tin substituting for gallium together with added hydrogen near the amorphous HfO<sub>2</sub>/amorphous InGa<sub>3</sub>Zn<sub>2</sub>O<sub>8</sub> interface, a-InGa<sub>3</sub>Zn<sub>2</sub>O<sub>8</sub> side of interface 1, d = 1.2 Å
functional: hybrid DFT (HSE06)
remark: one site in one model; this method missed its lab check
isotropic Sn-119 hyperfine coupling of the atom with the most spin (charge state +1): -14548.3 MHz